| Compound | Case | Functional | Remark | Result |
|---|---|---|---|---|
| GeS2 with an amorphous structure | reaction S-S + CH3OH → S-OCH3 + H-S of one molecule with one S-S bond, at one 2.06 Å bond picked for a low transition state, with the attacked S bonded to 1 S and 1 Ge, and the leaving S to 1 S and 1 Ge at an angle of 100° to the bond | transition-state theory on r²SCAN+rVV10 | not checked against measurements; a learned potential made the glass; other bonds change too; the highest of 2 saddles; a higher saddle may lie on the way; no tunnelling or back reaction | log10 of the prefactor in s⁻¹ (including the zero-point term, 25 °C) 12.7; log10 of the rate constant in s⁻¹ (once the molecule is beside the bond, 400 °C) -10.3; log10 of the rate per bond in s⁻¹ (in equilibrium with the gas at 1 bar, 400 °C) -13.3; log10 of the prefactor in s⁻¹ (including the zero-point term, 400 °C) 11.5; log10 of the rate constant in s⁻¹ (once the molecule is beside the bond, 900 °C) -1.4; log10 of the rate per bond in s⁻¹ (in equilibrium with the gas at 1 bar, 900 °C) -6.1 |
| hydrogenated amorphous SiC with 42 atomic percent hydrogen (simulated as Si40C44H60) | reaction Si-C + H2S → Si-SH + H-C of one molecule with one Si-C bond, at one 1.9 Å bond picked for a low transition state, with the attacked Si bonded to 4 C, and the leaving C to 4 Si at angles of 86°, 121° and 122° to the bond | transition-state theory on r²SCAN+rVV10 | not checked against measurements; the glass is a bond-switching model; rough, as the saddle's unstable mode wasn't resolved; no tunnelling or back reaction | log10 of the prefactor in s⁻¹ (including the zero-point term, 25 °C) 12.2; log10 of the rate constant in s⁻¹ (once the molecule is beside the bond, 400 °C) 4.3; log10 of the rate per bond in s⁻¹ (in equilibrium with the gas at 1 bar, 400 °C) -6.1; log10 of the prefactor in s⁻¹ (including the zero-point term, 400 °C) 12.1; log10 of the rate constant in s⁻¹ (once the molecule is beside the bond, 900 °C) 7.6; log10 of the rate per bond in s⁻¹ (in equilibrium with the gas at 1 bar, 900 °C) -1.4 |
| porous carbon-doped oxide (SiCOH) with a methyl-to-silicon ratio of 2:3 (Si27C18O45H54 supercell) | reaction Si-O + H2S → Si-SH + H-O of one molecule with one Si-O bond, at one 1.61 Å bond picked for a low transition state, with the attacked Si bonded to 4 O, and the leaving O to 2 Si at an angle of 146° to the bond | transition-state theory on r²SCAN+rVV10 | not checked against measurements; the glass is a bond-switching model; rough, as the saddle's unstable mode wasn't resolved; no tunnelling or back reaction | log10 of the prefactor in s⁻¹ (including the zero-point term, 25 °C) 9.9; log10 of the rate constant in s⁻¹ (once the molecule is beside the bond, 400 °C) -3.4; log10 of the rate per bond in s⁻¹ (in equilibrium with the gas at 1 bar, 400 °C) -7.0; log10 of the prefactor in s⁻¹ (including the zero-point term, 400 °C) 10.1; log10 of the rate constant in s⁻¹ (once the molecule is beside the bond, 900 °C) 2.4; log10 of the rate per bond in s⁻¹ (in equilibrium with the gas at 1 bar, 900 °C) -1.9 |
| hydrogenated amorphous silicon, with 10% H (modelled as H12Si108) | reaction Si-H + CH3OH → Si-OCH3 + H2 of one molecule with one Si-H bond, at one 1.5 Å bond picked as typical, with the attacked Si bonded to H at 1.50, Si at 2.33, Si at 2.35 and Si at 2.48 Å, and the leaving H to 1 Si | transition-state theory on r²SCAN+rVV10 | not checked against measurements; a learned potential made the glass; other bonds change too; the highest of 2 saddles; no tunnelling or back reaction | log10 of the prefactor in s⁻¹ (including the zero-point term, 25 °C) 12.7; log10 of the rate constant in s⁻¹ (once the molecule is beside the bond, 400 °C) -5.5; log10 of the prefactor in s⁻¹ (including the zero-point term, 400 °C) 12.2; log10 of the rate constant in s⁻¹ (once the molecule is beside the bond, 900 °C) 1.9; log10 of the prefactor in s⁻¹ (including the zero-point term, 900 °C) 12.0 |
| carbon-doped oxide (SiCOH) with one CH3 per Si (amorphous Si22C22O33H66 model) | reaction Si-O + H2S → Si-SH + H-O of one molecule with one Si-O bond, at one 1.61 Å bond picked as typical, with the attacked Si bonded to 3 O and 1 C, and the leaving O to 2 Si at an angle of 149° to the bond | transition-state theory on r²SCAN+rVV10 | not checked against measurements; the glass is a bond-switching model; rough, as the saddle's unstable mode wasn't resolved; a higher saddle may lie on the way; no tunnelling or back reaction | log10 of the prefactor in s⁻¹ (including the zero-point term, 900 °C) 10.2 |
| amorphous HfSiO4 | reaction Hf-O + CH3OH → Hf-OCH3 + H-O of one molecule with one Hf-O bond, at one 2.19 Å bond picked as typical, with the attacked Hf bonded to 7 O, and the leaving O to 1 Si and 2 Hf at angles of 87° and 136° to the bond | transition-state theory on r²SCAN+rVV10 | not checked against measurements; a learned potential made the glass; other bonds change too; includes the molecule's move from another atom, where it may react more easily; the attacked bond doesn't fully break; no tunnelling or back reaction | log10 of the prefactor in s⁻¹ (including the zero-point term, 25 °C) 13.9; log10 of the prefactor in s⁻¹ (including the zero-point term, 400 °C) 12.8; log10 of the prefactor in s⁻¹ (including the zero-point term, 900 °C) 12.5 |
| amorphous SiO_x network with stoichiometry x = 1.75 (represented by Si40O70) | reaction Si-O + HCl → Si-Cl + H-O of one molecule with one Si-O bond, at one 1.62 Å bond picked as typical, with the attacked Si bonded to 4 O, and the leaving O to 2 Si at an angle of 127° to the bond | transition-state theory on r²SCAN+rVV10 | not checked against measurements; the glass is a bond-switching model; rough, as the saddle's unstable mode wasn't resolved; no tunnelling or back reaction | log10 of the prefactor in s⁻¹ (including the zero-point term, 900 °C) 11.0 |
| GeO2 with an amorphous structure | reaction Ge-O + HBr → Ge-Br + H-O of one molecule with one Ge-O bond, at one 1.74 Å bond picked for a low transition state, with the attacked Ge bonded to 4 O, and the leaving O to 2 Ge at an angle of 131° to the bond | transition-state theory on r²SCAN+rVV10 | not checked against measurements; a learned potential made the glass; rough, as the saddle's unstable mode wasn't resolved; the attacked bond doesn't fully break; a higher saddle may lie on the way; no tunnelling or back reaction | log10 of the prefactor in s⁻¹ (including the zero-point term, 25 °C) 12.9; log10 of the rate constant in s⁻¹ (once the molecule is beside the bond, 400 °C) 11.3; log10 of the rate per bond in s⁻¹ (in equilibrium with the gas at 1 bar, 400 °C) 5.8; log10 of the prefactor in s⁻¹ (including the zero-point term, 400 °C) 12.4; log10 of the rate constant in s⁻¹ (once the molecule is beside the bond, 900 °C) 11.7; log10 of the rate per bond in s⁻¹ (in equilibrium with the gas at 1 bar, 900 °C) 5.7 |
| GeSe2 with an amorphous structure | reaction Ge-Se + H2O → Ge-OH + H-Se of one molecule with one Ge-Se bond, at one 2.4 Å bond picked as typical, with the attacked Ge bonded to 4 Se, and the leaving Se to 2 Ge at an angle of 101° to the bond | transition-state theory on r²SCAN+rVV10 | not checked against measurements; a learned potential made the glass; the highest of 2 saddles; no tunnelling or back reaction | log10 of the prefactor in s⁻¹ (including the zero-point term, 25 °C) 11.1; log10 of the rate constant in s⁻¹ (once the molecule is beside the bond, 400 °C) 0.5; log10 of the rate per bond in s⁻¹ (in equilibrium with the gas at 1 bar, 400 °C) -2.8; log10 of the prefactor in s⁻¹ (including the zero-point term, 400 °C) 10.9; log10 of the rate constant in s⁻¹ (once the molecule is beside the bond, 900 °C) 4.8; log10 of the rate per bond in s⁻¹ (in equilibrium with the gas at 1 bar, 900 °C) 0.7 |
| densified SiO2 glass | reaction Si-O + HCl → Si-Cl + H-O of one molecule with one Si-O bond, at one 1.64 Å bond picked for a low transition state, with the attacked Si bonded to 4 O, and the leaving O to 2 Si at an angle of 133° to the bond | transition-state theory on r²SCAN+rVV10 | not checked against measurements; the glass is a bond-switching model; rough, as the saddle's unstable mode wasn't resolved; a higher saddle may lie on the way; no tunnelling or back reaction | log10 of the prefactor in s⁻¹ (including the zero-point term, 900 °C) 12.1 |